Calculated properties

formula	theory	remark	result
one Fe atom on free-standing pristine monolayer 1T-HfS2	rev-vdW-DF2 on r2SCAN+rVV10 geometries	the same calculation in r2SCAN+rVV10 missed its lab check; may not be converged	relative energy of the permeation transition state (reference: isolated atom) -0.99 eV
one Mg atom on free-standing pristine monolayer InSe	RPBE on r2SCAN+rVV10 geometries	the same calculation in r2SCAN+rVV10 missed its lab check; may not be converged	relative energy of the permeation transition state (reference: isolated atom) 1.14 eV
one Ir atom on free-standing nanoporous graphene with a pore made by removing one carbon hexagon, its 6 rim atoms replaced by O	rev-vdW-DF2 on r2SCAN+rVV10 geometries	the same calculation in r2SCAN+rVV10 missed its lab check	relative energy of the permeation transition state (reference: isolated atom) -0.08 eV; energy at the through-sheet saddle point with respect to an adatom on the defect-free sheet 1.42 eV
1T-SnS2 monolayer, free-standing, with adjacent upper-face and lower-face S vacancies at minimum separation and one Ta atom	HSE06+rVV10 on r2SCAN+rVV10 geometries	the same calculation in r2SCAN+rVV10 missed its lab check	relative energy of the permeation transition state (reference: isolated atom) -6.41 eV; energy at the through-sheet saddle point with respect to an adatom on the defect-free sheet 0.58 eV
lone rhenium atom on a free-standing one-layer 1H-MoS2 membrane with a top-side S vacancy dimer	RPBE on r2SCAN+rVV10 geometries	the same calculation in r2SCAN+rVV10 missed its lab check; a second code binds it more weakly	relative energy of the permeation transition state (reference: isolated atom) -1.02 eV
W adatom on a free-standing 1H-NbS2 monolayer containing a single top-layer S vacancy	RPBE on rev-vdW-DF2 geometries	the same calculation in r2SCAN+rVV10 missed its lab check	relative energy of the permeation transition state (reference: isolated atom) -4.20 eV; energy at the through-sheet saddle point with respect to an adatom on the defect-free sheet 2.07 eV
one Pt atom on free-standing 1H-MoS2 single layer with one column of S (upper and lower) substituted by O	r2SCAN+rVV10	this method missed its lab check	relative energy of the permeation transition state (reference: isolated atom) 0.94 eV; transition-state energy for passing through the sheet, relative to bulk Pt 7.05 eV; energy at the through-sheet saddle point with respect to an adatom on the defect-free sheet 4.05 eV
Ga adatom on a free-standing 1H-TaS2 monolayer containing a single top-layer S vacancy	r2SCAN+rVV10 on rev-vdW-DF2 geometries	this method missed its lab check; noisy, as this method makes the sheet falsely magnetic	relative energy of the permeation transition state (reference: isolated atom) 0.75 eV; energy at the through-sheet saddle point with respect to an adatom on the defect-free sheet 3.81 eV
Cu adatom on a free-standing 1H-MoTe2 monolayer containing a single top-layer Te vacancy	r2SCAN+rVV10	this method missed its lab check; the highest hop lies on one face, not in the crossing	relative energy of the permeation transition state (reference: isolated atom) -1.64 eV; transition-state energy for passing through the sheet, relative to bulk Cu 2.50 eV; energy at the through-sheet saddle point with respect to an adatom on the defect-free sheet 0.12 eV
one Hf atom on free-standing monolayer 1T-PtSe2 with two Se vacancies, one in each face and as close as they can be	RPBE on r2SCAN+rVV10 geometries	the same calculation in r2SCAN+rVV10 missed its lab check	relative energy of the permeation transition state (reference: isolated atom) -6.03 eV
isolated Sb atom on a suspended pristine 1T-PtSe2 monolayer	RPBE on r2SCAN+rVV10 geometries	the same calculation in r2SCAN+rVV10 missed its lab check; may not be converged	relative energy of the permeation transition state (reference: isolated atom) 1.46 eV
one Cr atom on free-standing graphene with a divacancy whose 4 rim atoms each carry one H	RPBE on r2SCAN+rVV10 geometries	the same calculation in r2SCAN+rVV10 missed its lab check	relative energy of the permeation transition state (reference: isolated atom) 0.18 eV; energy at the through-sheet saddle point with respect to an adatom on the defect-free sheet 0.13 eV
Li single atom + V_Se(top) + V_Se(bottom), same column, in free-standing 1H-WSe2 monolayer	RPBE on r2SCAN+rVV10 geometries	the same calculation in r2SCAN+rVV10 missed its lab check; the path crosses beside the opening	relative energy of the permeation transition state (reference: isolated atom) 1.66 eV; energy at the through-sheet saddle point with respect to an adatom on the defect-free sheet 2.34 eV
one Mg atom on free-standing monolayer 1T-HfSe2 with one Se vacancy in the upper face	HSE06+rVV10 on r2SCAN+rVV10 geometries	the same calculation in r2SCAN+rVV10 missed its lab check; may not be converged	relative energy of the permeation transition state (reference: isolated atom) 1.06 eV; energy at the through-sheet saddle point with respect to an adatom on the defect-free sheet 2.15 eV
single Pb atom on freestanding graphene with a double vacancy	HSE06+rVV10 on r2SCAN+rVV10 geometries	the same calculation in r2SCAN+rVV10 missed its lab check; the highest hop lies on one face, not in the crossing	relative energy of the permeation transition state (reference: isolated atom) -1.67 eV; energy at the through-sheet saddle point with respect to an adatom on the defect-free sheet -1.21 eV
isolated Y atom on suspended pristine bilayer SiO2 (hexagonal)	rev-vdW-DF2 on r2SCAN+rVV10 geometries	the same calculation in r2SCAN+rVV10 missed its lab check; the path didn't fully converge	relative energy of the permeation transition state (reference: isolated atom) 0.66 eV